When Al4BPAs4 (Imm2, no. 44) (fixed Ga4BPAs4 cell) is calculated with PBEsol, the hole effective mass (harmonic mean over directions) is 0.259 m_e.

We ran TASK on SiGe (P-6m2, no. 187) ((10-10) plane strained biaxially by +1.5%, remaining dimensions unchanged) and found that its hole effective mass (harmonic mean over directions) is 0.190 m_e.

When Li2CdGeTe4 (I-42m) is calculated with PBEsol, the hole effective mass (harmonic mean over directions) is 0.286 m_e.

When CS2 (Pbcn, no. 60) is calculated with PBEsol+D3, the hole effective mass (harmonic mean over directions) is 1.542 m_e.

We ran AK13 on C30H18 (C2/c, no. 15) (at p = 2 GPa) and found that its hole effective mass (harmonic mean over directions) is 1.859 m_e.

We ran r2SCAN+D3(BJ) on Hf2Sn3S6Se4 (P3m1, no. 156) (at p = 1 GPa) and found that its hole effective mass (harmonic mean over directions) is 0.347 m_e.

We ran PBEsol+D3(BJ) on Au2CdSiS3Se (Cm, no. 8) and found that its hole effective mass (harmonic mean over directions) is 0.382 m_e.

We ran MS0 on the rubidium mercury titanium sulfide Rb2Hg3Ti2S8 (P-1, no. 2) and found that its hole effective mass (harmonic mean over directions) is 1.268 m_e.

When InSbF6 (R-3, no. 148) is calculated with r²SCAN (remark: doubtful: two programs disagree under PBEsol), the hole effective mass (harmonic mean over directions) is 4.266 m_e.

When the magnesium cadmium tin oxide Mg2CdSn3O6 (Cm, no. 8) (applied [100]–[010] shear of +2.25%) is calculated with HSE06+D3 (remark: doubtful), the hole effective mass (harmonic mean over directions) is 0.823 m_e.

We ran GLLB-SC on Na2SeS (P63mc, no. 186) (biaxially strained by +1.6% in the (10-10) plane) and found that its hole effective mass (harmonic mean over directions) is 1.055 m_e.

When SnGeSeTe (R3m) is calculated with mBJ, the hole effective mass (harmonic mean over directions) is 0.133 m_e.

When C24H22N2O4 (P-1) is calculated with TM (remark: doubtful), the hole effective mass (harmonic mean over directions) is 3.109 m_e.

We ran HSE06+D3(BJ) on C3H12GaN (R3m, no. 160) (remark: doubtful) and found that its hole effective mass (harmonic mean over directions) is 2.160 m_e.

When CH4 (I-43m, no. 217) is calculated with TASK (remark: doubtful), the hole effective mass (harmonic mean over directions) is 2.439 m_e.

When Kr (Fm-3m, no. 225) (at p = 2 GPa) is calculated with rSCAN (remark: doubtful), the hole effective mass (harmonic mean over directions) is 1.465 m_e.

We ran LDA on Ba4Si2N4Br2ICl (P1, no. 1) (remark: doubtful) and found that its hole effective mass (harmonic mean over directions) is 4.103 m_e.

When C7H4NiO2S7 (C2/c) (at 1 GPa) is calculated with r2SCAN+D3(BJ) (remark: doubtful), the hole effective mass (harmonic mean over directions) is 5.186 m_e.

We ran r²SCAN on Sc2GeO4 (R-3m, no. 166) (at p = 4.5 GPa) and found that its hole effective mass (harmonic mean over directions) is 2.272 m_e.

When the scandium gallium oxide ScGaO3 (P63/mmc, no. 194) (fixed ScInO3 cell) is calculated with WC, the hole effective mass (harmonic mean over directions) is 0.512 m_e.

When Cs4Ca2Cl4IBr3 (Amm2) (+1% uniaxial strain along [010], other dimensions held) is calculated with PBEsol (remark: doubtful), the hole effective mass (harmonic mean over directions) is 1.587 m_e.

We ran rVV10 on C4H12F4O2S2Pb2 (P-1) (at 4.5 GPa) and found that its hole effective mass (harmonic mean over directions) is 4.701 m_e.

We ran r²SCAN on the indium oxide In2O3 (Cmc21, no. 36) (biaxially strained by +1.5% in the (001) plane) (remark: doubtful) and found that its hole effective mass (harmonic mean over directions) is 2.675 m_e.

We ran r2SCAN+D3(BJ) on C8H6S2 (P21/c, no. 14) (uniaxially strained by -1.5% along [001]) (remark: doubtful) and found that its hole effective mass (harmonic mean over directions) is 4.307 m_e.